DFT results

Crystal	Case	Theory	Remark	Result
bcc W(110)/B/bcc W(110) junction with 7 B atoms per nm²	listed in order from bottom to top, close-packed rows aligned in plane	r2SCAN meta-GGA	an idealized interface	mean Bader charge of the interlayer's B atoms -0.79 e; shortest B-W distance 2.15 Å
the MnP-type NiSi(010) / 7 B atoms per nm² / MnP-type NiSi(010) junction	listed from the bottom up, close-packed rows parallel	r2SCAN meta-GGA	an idealized interface	mean Bader charge of the interlayer's B atoms -0.59 e; shortest B-Si distance 2.05 Å; shortest B-Ni distance 1.92 Å
fcc Rh(111)/Rh(111) interface with 7.1 × 10¹⁴ B atoms/cm² between the two sides	listed from the bottom up, close-packed rows parallel, the two leads twinned	r2SCAN meta-GGA	an idealized interface	mean Bader charge of the interlayer's B atoms 0.29 e; shortest B-Rh distance 2.07 Å